Computed values

compound & space group & method & permittivity at 633 nm (ε1) & permittivity at 633 nm (ε2) \\
\hline
CaMgAu & No. 139 & r2SCAN & -16 & 13 \\